Simulation summary

hafnium titanium oxide (HfTi3O8) [P-4m2], (112)-oriented surface by r2SCAN+rVV10 → surface energy 1.22 J/m²
magnesium cobalt silicide (MgCo6Si6) [P6/mmm], (11-21)-oriented surface, spin-paired calculation by r²SCAN → surface energy 2.10 J/m²
CsRbCdSnTe4 [I222], (010) surface by r2SCAN+rVV10 → surface energy 0.30 J/m²
Tl2ZnSiTe4 (321) [I-42m] by r2SCAN+rVV10 → surface energy 0.38 J/m²
MgBeSiO4 [Pnma], (111) surface by r²SCAN → surface energy 1.56 J/m²
rhodium iridium oxide (RhIrO4) [P-421m], (210)-oriented surface by r²SCAN → surface energy 1.97 J/m²
magnesium zinc oxide (MgZn2O3) [P63mc], (21-30)-oriented surface by r²SCAN → surface energy 1.29 J/m²
Sr3LaTiNb3O12 (21-31) [R-3m] by r²SCAN → surface energy 1.33 J/m²
mercury molybdenum sulfide (HgMo3S6) [P6322], (0001)-oriented surface by r2SCAN+rVV10 → surface energy 0.11 J/m²
cobalt chromium oxide (Co4Cr2O9) [P321], (01-13)-oriented surface by r²SCAN (remark: may be polar) → surface energy 1.94 J/m²
Pd4BH3 (111) [Pbam] by r²SCAN → surface energy 0.71 J/m²
tetragonal scheelite BiVO4 [I41/a], (112) surface by r2SCAN+D4 → surface energy 0.67 J/m²